With r²SCAN, we obtain for a self-trapped electron in CeSiO4 (I41/amd) a stabilisation energy of the self-trapped state of 0.44 eV, a trap level below the conduction band edge of 0.95 eV, a strain energy of the distorted lattice of 0.51 eV and a hopping energy barrier E_hop of 0.12 eV. With r2SCAN+rVV10, we obtain for a hole trapped by its own lattice distortion in F₇PSn (P1) a stabilisation energy of the self-trapped state of 1.52 eV, a height of the level above the top of the valence band of 3.73 eV, a strain energy of the distorted lattice of 2.21 eV and a hopping energy barrier E_hop of 0.78 eV. With r²SCAN, we obtain for an excess electron self-trapped as a small polaron in CdCu₂SSe₃Sn (Cm) (remark: no self-trapped carrier was found) a stabilisation energy of the self-trapped state of 0.00 eV. Calculations on a hole trapped by its own lattice distortion in As₃LaZn₃ (Pnma) with r²SCAN (remark: no self-trapped carrier was found) yield a stabilisation energy of the self-trapped state of 0.00 eV. Calculations on a hole trapped by its own lattice distortion in ordered Cd₀.₂Zn₀.₈O (I4̄m2) with r²SCAN (remark: no self-trapped carrier was found) yield a stabilisation energy of the self-trapped state of 0.00 eV. With r²SCAN, we obtain for a self-trapped hole in Ag2MgGeO4 (I-4) a stabilisation energy of the self-trapped state of 0.56 eV, a height of the level above the top of the valence band of 1.37 eV, a strain energy of the distorted lattice of 0.81 eV and a hopping energy barrier E_hop of 0.27 eV. Calculations on an excess electron self-trapped as a small polaron in AgIn₂SbTe₂ (Cmc2₁) with r2SCAN+rVV10 (remark: no self-trapped carrier was found) yield a stabilisation energy of the self-trapped state of 0.00 eV. With r2SCAN+rVV10, we obtain for a hole trapped by its own lattice distortion in GePdS₂Se (C2/m) (remark: no self-trapped carrier was found) a stabilisation energy of the self-trapped state of 0.00 eV.